First-principles data

tetragonal K3NaSn3Se8 (#125)
functional: vdW-DF3-opt2
computed energy band gap: 1.3 eV
experiment: K3NaSn3Se8 (tetragonal): band gap = 2.2 eV

tetragonal TlInSe2
functional: HSE06
computed energy band gap: 1.2 eV
experiment: band gap = 1.2 eV (indirect)